Computed values

Q: What does LDA give for a (100) slab of Ni3Co [Imm2] (thickness t = 6.1 Å)?
A: The E_vac − E_F is 4.4 eV.

Task: estimate the HSEsol result for a (110) thin film of AgAuMg2 (≈9 Å thick, Ag → Cu substitution at the outermost Ag sites) (remark: doubtful).
Answer: E_vac − E_F 3.9 eV